DFT results

Compound; System; Method; Remark; Activation barrier from the adsorbed reactant [eV]
the reaction Rh(Me-amd)(CO)2* → Rh(CH3NC(CH3)NCH2)(CO)2* + H* on Rh(111) precovered with 7.6 CO per nm²; 1.57 nm² cell, Me-amd: N,N'-dimethylacetamidinate; RPBE//rev-vdW-DF2; "the reactant is unbound in this method, so this means little; the top lies below the separated reactants or products"; -0.22